Calculated properties

Task: estimate the r2SCAN result for SrCaNiZn(11$\bar{2}$0) (No. 160) (8.3 Å thick).
Answer: work function Φ 2.9 eV

Q: What does HSE06 give for Y$_3$Zn$_2$Si$_4$(001) (No. 12) (15.7 Å thick)?
A: The work function Φ is 4.3 eV.

Task: estimate the PBEsol result for a sulfur-on-oxygen substitution (6-fold site) in Ca$_4$O$_3$F$_2$ (No. 12) (sublattice concentration 1/9).
Answer: substitution energy E$_{sub}$ 2.6 eV

Task: estimate the HSE06 result for the (100) surface of UNi2As2 (P4/nmm) (8.3 Å film) (remark: doubtful).
Answer: work function Φ 4.3 eV

Q: What does r2SCAN give for Hf$_3$Ti$_2$Pt$_3$ (No. 193)?
A: The cell parameter a is 8.042 Å and the lattice parameter c is 5.113 Å.

Task: estimate the r2SCAN result for Cr substituting for Al in Ti3AlC (R-3m) (1 in 7).
Answer: average DOS within approximately ±0.4 eV of the Fermi level 0.587 states/eV per atom

Q: What does r2SCAN give for Cs$_2$SrZn$_2$Se$_4$(010) (No. 12) (6.3 Å thick)?
A: The E$_{vac}$ − E$_{VBM}$ is 3.6 eV.

Task: estimate the PBEsol result for a neutral tin vacancy in PbSn$_2$S$_2$Se (No. 4) (24-atom host supercell).
Answer: mean outward relaxation of the nearest neighbours around the defect 0.233 Å and max. displacement of host atoms 0.547 Å

Task: estimate the PBEsol result for a neutral cadmium vacancy in CsLiCdO$_2$ (No. 12) (30-atom host supercell).
Answer: total spin moment m$_s$ of the cell 2 Bohr magnetons and max. atomic spin moment m$_s$ 0.325 Bohr magnetons

Experimentally, MgO (Fm-3m) has an electron affinity of 1 eV.
Task: estimate the LDA result for MgO(11$\bar{2}$0) (No. 186) (6.5 Å thick).
Answer: E$_{vac}$ − E$_{CBM}$ 3.0 eV

Task: estimate the MS2 result for Sc$_{10}$Ge$_3$As$_3$ (No. 189).
Answer: average DOS within approximately ±0.4 eV of the Fermi level 0.681 states/eV per atom

Q: What does r2SCAN give for Zr5Sb3S (P63/mcm)?
A: The cell parameter a is 8.461 Å and the lattice parameter c is 6.094 Å.